DFT results

Formula & Space group & System & Method & Result \\
\hline
K2AgVS4 & Fddd & - & r2SCAN+rVV10 & formation enthalpy -1.11 eV per atom \\
ScVF6 & R-3 & - & r2SCAN+U & elastic shear modulus 29.6 GPa; modulus of elasticity 55 GPa \\
MgZrS2 & P63/mmc & no spin & DFT (r2SCAN) & volume 17.7 A^3/atom \\
Be2PN3 & Cmc21 & - & DFT (r2SCAN) & formation enthalpy -1.17 eV per atom \\